Relaxed structures from a DFT study of interstitial Si in Zn4SeS3 (P-43m)

They can include metastable forms and reference structures, such as a clean host or a free molecule. Learned potentials proposed many of the starting structures, and made any amorphous part.

A periodic cell (S18Se6SiZn24), relaxed in DD-RSH-CAM with forces of up to 0.10 eV/Å left:
49
Lattice="-5.4591 -5.4591 5.4591 -5.4591 5.4591 5.4591 -5.4591 0 -10.9182" pbc="T T T"
Zn -7.039 1.281 -6.744
S -8.191 2.91 -5.604
S -8.228 -2.913 -5.546
Se -5.489 -0.065 -5.418
Se -10.922 -0.035 -5.377
Zn -9.765 1.801 -4.296
Zn -6.576 -1.839 -4.199
Zn -9.446 -4.266 -4.064
Zn -12.263 -1.557 -3.959
Zn -4.098 1.283 -3.936
S -7.833 1.138 -3.169
Si -8.09 -0.854 -2.769
S -10.996 -3.047 -2.718
S -2.724 -0.108 -2.671
S -11.102 2.756 -2.705
Zn -9.682 -1.705 -1.357
Zn -4.18 -1.448 -1.416
Zn -12.374 1.198 -1.416
Zn -9.639 4.01 -1.391
Zn -6.802 1.683 -1.184
S -8.221 -2.952 0.046
Se -10.866 -0.087 -0.039
Se -5.535 -0.035 -0.018
S -8.26 2.792 0.142
Zn -6.909 -1.556 1.336
Zn -12.181 -1.449 1.411
Zn -1.472 -1.326 1.356
Zn -9.416 1.18 1.4
Zn -4.014 1.39 1.389
Zn -6.754 4.029 1.442
S -5.478 -2.81 2.715
S -13.636 -0.198 2.736
S -8.047 -0.102 2.743
S -5.43 2.649 2.745
S -10.749 -2.661 2.821
S -2.831 -0.072 2.752
S -10.781 2.4 2.793
Zn -6.925 -4.063 4.054
Zn -4.176 -1.45 4.074
Zn -9.427 -1.316 4.13
Zn -12.377 1.196 4.069
Zn -6.894 1.401 4.082
S -8.207 2.739 5.438
Se -5.485 5.427 5.409
S -8.162 -2.751 5.485
Se -10.873 -0.026 5.519
Zn -9.457 1.426 6.854
S -8.167 -0.064 8.069
Zn -9.547 -1.313 9.391

A periodic cell (S18Se6SiZn24, charge +1, atomic moments summing to 0.6 μB), relaxed in DD-RSH-CAM:
49
Lattice="-5.4591 -5.4591 5.4591 -5.4591 5.4591 5.4591 -5.4591 0 -10.9182" pbc="T T T"
Zn -7.066 1.275 -6.755
S -8.219 -2.889 -5.543
S -8.177 2.872 -5.542
Se -10.948 -0.031 -5.372
Se -5.519 -0.038 -5.395
Zn -6.482 -1.936 -4.315
Zn -9.767 1.784 -4.309
Zn -9.453 -4.263 -4.078
Zn -12.3 -1.533 -3.959
Zn -4.087 1.289 -3.938
S -8.06 0.934 -2.866
S -11.048 -3.064 -2.749
Si -8.206 -1.068 -2.721
S -2.707 -0.087 -2.698
S -11.071 2.821 -2.747
Zn -4.08 -1.536 -1.506
Zn -12.293 1.29 -1.52
Zn -9.645 4.038 -1.396
Zn -9.902 -1.937 -1.143
Zn -6.613 1.777 -1.15
Se -10.854 -0.034 -0.07
Se -5.427 -0.033 -0.088
Se -0.056 -0.009 -0.04
S -8.164 -2.893 0.082
S -8.204 2.854 0.065
Zn -1.495 -1.306 1.349
Zn -9.315 1.275 1.299
Zn -12.192 -1.42 1.399
Zn -6.737 -1.437 1.377
Zn -4.01 1.396 1.384
Zn -6.742 4.051 1.433
S -5.46 -2.81 2.724
S -13.65 -0.166 2.729
S -8.066 -0.063 2.703
S -10.795 2.395 2.746
S -5.462 2.634 2.728
S -10.755 -2.628 2.751
S -2.855 -0.068 2.759
Zn -4.181 4.053 4.019
Zn -6.928 -4.044 4.052
Zn -4.189 -1.44 4.08
Zn -9.427 -1.299 4.115
Zn -12.385 1.193 4.077
Zn -6.908 1.397 4.079
S -8.2 2.731 5.446
S -8.18 -2.731 5.469
Se -10.866 -0.005 5.503
Zn -9.443 1.413 6.865
S -8.211 -0.085 8.157

A periodic cell (S18Se6SiZn24, charge +2), relaxed in DD-RSH-CAM with forces of up to 0.14 eV/Å left:
49
Lattice="-5.4591 -5.4591 5.4591 -5.4591 5.4591 5.4591 -5.4591 0 -10.9182" pbc="T T T"
Se -5.531 -0.015 -10.81
S -8.205 -0.075 -8.144
Zn -6.94 1.404 -6.858
Se -5.466 0.065 -5.462
S -8.174 2.788 -5.455
S -8.176 -2.758 -5.356
Se -10.953 0.045 -5.38
Si -10.984 -2.955 -5.027
Zn -9.439 1.423 -4.05
Zn -6.717 -1.423 -4.042
Zn -12.307 3.91 -3.922
Zn -12.431 -1.145 -3.809
S -10.941 -2.768 -2.787
S -2.747 -0.123 -2.784
S -8.124 -0.024 -2.769
S -5.371 2.651 -2.687
S -10.863 2.66 -2.641
S -13.754 0.106 -2.533
Zn -6.882 -4.051 -1.37
Zn -4.169 -1.428 -1.391
Zn -9.407 -1.334 -1.369
Zn -6.91 1.413 -1.396
Zn -12.272 1.417 -1.253
Zn -9.569 4.014 -1.231
S -8.145 -2.722 0.003
Se -10.848 -0.036 0.024
Se -5.42 0.051 -0.006
S -8.135 2.724 0.049
Zn -14.409 0.803 1.21
Zn -9.447 -4.052 1.394
Zn -12.163 -1.472 1.419
Zn -6.726 -1.415 1.375
Zn -9.434 1.4 1.41
Zn -3.981 1.397 1.405
Zn -6.722 4.029 1.391
S -5.455 -2.804 2.708
S -8.1 -0.037 2.696
S -10.893 2.64 2.732
S -5.424 2.659 2.744
S -13.485 -0.237 2.904
Zn -7.034 -4.06 3.851
Zn -9.527 -1.313 3.959
Zn -4.182 -1.411 4.064
Zn -6.921 1.419 4.063
Zn -4.172 4.019 4.069
S -8.058 -2.705 5.536
Se -10.846 0.003 5.463
S -8.175 2.762 5.465
Zn -9.452 1.416 6.84

A periodic cell (S18Se6SiZn24, charge +4), relaxed in DD-RSH-CAM:
49
Lattice="-5.4591 -5.4591 5.4591 -5.4591 5.4591 5.4591 -5.4591 0 -10.9182" pbc="T T T"
Se -5.518 0.058 -10.817
Zn -7.052 1.291 -6.761
S -8.293 2.751 -5.516
Se -5.52 0.006 -5.444
Se -10.969 0.085 -5.394
S -8.406 -2.867 -5.287
Si -9.713 -4.073 -4.055
Zn -9.469 1.419 -4.05
Zn -6.839 -1.271 -3.921
Zn -4.101 1.315 -3.949
S -10.978 -2.862 -2.825
S -10.968 2.757 -2.779
S -8.267 0.004 -2.678
S -2.685 -0.043 -2.734
S -5.535 2.702 -2.723
Zn -12.344 1.298 -1.691
Zn -9.512 -1.554 -1.516
Zn -6.923 1.42 -1.374
Zn -9.669 4.019 -1.366
Zn -3.99 -1.284 -1.321
Zn -6.949 -3.893 -1.083
Se -10.943 -0.017 -0.099
Se -5.492 0.032 0.006
S -8.199 2.825 -0.039
S -8.347 -2.636 0.14
Zn -12.249 -1.662 1.218
Zn -9.303 1.32 1.288
Zn -12.181 1.398 1.386
Zn -4.012 1.423 1.387
Zn -6.74 4.045 1.394
Zn -1.585 -1.419 1.469
Zn -6.845 -1.313 1.484
S -13.848 0.185 2.621
S -5.505 -2.799 2.698
S -5.482 2.683 2.738
S -8.238 -0.011 2.781
S -2.846 -0.045 2.788
S -10.95 2.692 2.769
Zn -6.943 -4.017 4.045
Zn -4.416 -1.291 3.971
Zn -9.645 -1.413 4.054
Zn -6.93 1.423 4.058
Zn -4.204 4.043 4.05
S -8.237 -2.699 5.428
Se -10.947 0.044 5.438
S -8.207 2.754 5.444
Zn -6.951 -1.32 6.766
Zn -9.479 1.423 6.826
S -8.306 -0.071 8.171

A periodic cell (S18Se6SiZn24, charge +1, atomic moments summing to 0.6 μB), relaxed in r2SCAN:
49
Lattice="-5.4591 -5.4591 5.4591 -5.4591 5.4591 5.4591 -5.4591 0 -10.9182" pbc="T T T"
Zn -9.523 -1.495 -6.825
Zn -7.147 1.146 -6.63
S -8.014 -2.724 -5.53
Se -5.346 0.03 -5.512
Se -10.897 -5.451 -5.438
Se -10.873 -0.023 -5.425
S -8.272 2.714 -5.366
Zn -9.12 -4.345 -4.305
Zn -6.717 -1.385 -4.086
Zn -9.533 1.381 -3.967
Zn -12.283 4.053 -4.022
S -7.993 0.096 -2.765
Si -9.933 -2.764 -2.742
S -2.68 -0.018 -2.733
S -10.873 2.746 -2.711
S -11.925 -2.544 -2.562
Zn -12.211 1.348 -1.467
Zn -14.973 -1.385 -1.401
Zn -3.995 -1.39 -1.384
Zn -6.736 1.481 -1.364
Zn -9.425 4.037 -1.43
Zn -9.086 -1.161 -1.176
Se -10.82 -0.001 -0.013
Se -5.416 -0.001 -0.005
S -8.122 2.749 0.004
S -8.008 -2.75 0.092
Zn -12.186 -1.508 1.321
Zn -9.427 -4.062 1.413
Zn -9.471 1.441 1.403
Zn -4.037 1.399 1.403
Zn -6.798 4.062 1.407
Zn -6.777 -1.332 1.476
S -10.823 -2.747 2.693
S -13.439 -0.125 2.723
S -2.801 -0.103 2.733
S -8.155 0.045 2.736
S -5.409 2.727 2.738
S -10.854 2.754 2.735
S -5.468 -2.723 2.766
Zn -9.524 -1.353 3.992
Zn -12.222 1.397 4.045
Zn -6.844 -4.062 4.062
Zn -6.804 1.415 4.074
S -8.258 -2.742 5.364
Se -10.872 0.002 5.462
S -8.134 2.743 5.471
Zn -7.205 -1.142 6.61
Zn -9.56 1.501 6.827
S -8.285 0.138 8.194

A periodic cell (S18Se6SiZn24, charge -1, atomic moments summing to 0.5 μB), relaxed in r2SCAN with forces of up to 0.12 eV/Å left:
49
Lattice="-5.4591 -5.4591 5.4591 -5.4591 5.4591 5.4591 -5.4591 0 -10.9182" pbc="T T T"
Zn -9.528 -1.487 -6.845
Zn -6.889 1.29 -6.847
S -8.233 2.743 -5.634
S -8.218 -2.855 -5.515
Se -5.377 -0.07 -5.527
Zn -9.753 1.514 -4.283
Zn -6.832 -1.435 -4.174
Zn -9.512 -4.127 -4.037
Zn -12.284 -1.465 -3.997
Zn -4.048 1.336 -4.049
Si -8.441 -0.344 -2.967
S -11.122 2.75 -2.791
S -10.976 -2.871 -2.716
S -2.737 0.035 -2.629
S -8.092 1.728 -2.604
Zn -4.121 -1.438 -1.482
Zn -9.463 3.845 -1.462
Zn -6.899 -4.087 -1.433
Zn -9.629 -1.447 -1.354
Zn -12.333 1.314 -1.416
Zn -6.497 1.819 -1.02
S -8.209 -2.802 0.012
Se -5.461 -0.051 0.007
Se -11.001 -0.066 0.069
S -8.162 2.849 0.286
Zn -6.905 -1.459 1.375
Zn -1.515 -1.367 1.355
Zn -9.536 1.334 1.4
Zn -4.082 1.368 1.426
Zn -12.365 -1.617 1.47
Zn -6.823 4.185 1.547
S -5.485 -2.76 2.711
S -13.649 -0.09 2.733
S -8.121 0.019 2.701
S -2.809 -0.045 2.74
S -10.934 2.655 2.696
S -5.451 2.745 2.733
S -10.631 -2.614 2.785
Zn -6.873 1.436 4.026
Zn -6.852 -4.034 4.112
Zn -9.346 -1.297 4.132
Se -5.559 -0.076 5.375
S -8.239 2.738 5.401
Se -5.477 5.428 5.45
S -8.181 -2.75 5.523
Se -10.92 0.005 5.454
Zn -9.535 1.414 6.821
S -8.2 -0.005 8.109
Zn -9.515 -1.348 9.446

A periodic cell (S18Se6SiZn24, charge -1, atomic moments summing to 0.5 μB), relaxed in r2SCAN with forces of up to 0.13 eV/Å left:
49
Lattice="-5.4591 -5.4591 5.4591 -5.4591 5.4591 5.4591 -5.4591 0 -10.9182" pbc="T T T"
Zn -7.062 1.325 -6.776
S -8.121 -2.803 -5.664
Se -5.394 0.041 -5.515
S -8.222 2.886 -5.511
Se -10.883 -5.352 -5.42
Zn -6.619 -1.587 -4.292
Zn -9.548 1.457 -4.162
Zn -9.47 -3.847 -4.009
Zn -4.128 1.32 -3.851
Si -7.941 0.353 -2.976
S -10.9 2.83 -2.802
S -11.203 -2.871 -2.704
S -8.285 -1.722 -2.648
S -2.711 -0.019 -2.623
Zn -12.254 1.39 -1.588
Zn -6.9 -3.844 -1.457
Zn -9.44 4.11 -1.475
Zn -4.033 -1.428 -1.356
Zn -6.755 1.452 -1.368
Zn -9.876 -1.831 -1.051
Se -10.866 0.071 -0.059
Se -5.441 -0.029 0.043
S -8.104 2.837 -0.013
S -8.226 -2.877 0.267
Zn -9.338 1.403 1.323
Zn -6.862 -1.423 1.43
Zn -12.304 -1.301 1.377
Zn -1.392 -1.301 1.389
Zn -4.095 1.423 1.417
Zn -6.839 4.164 1.399
S -5.462 -2.751 2.732
S -10.876 -2.58 2.746
S -8.108 0.039 2.727
S -2.82 -0.018 2.724
S -13.614 0.104 2.697
S -10.704 2.67 2.672
S -5.454 2.804 2.728
Zn -4.079 -1.432 4.049
Zn -6.867 -4.021 4.101
Zn -9.508 -1.27 4.06
Zn -6.815 1.441 4.058
S -8.258 -2.705 5.435
Se -5.485 -0.029 5.432
Se -10.948 0.109 5.42
S -8.134 2.75 5.479
Zn -6.9 -1.42 6.83
Zn -9.52 1.44 6.819
S -8.198 0.024 8.095
Zn -9.535 -1.272 9.491
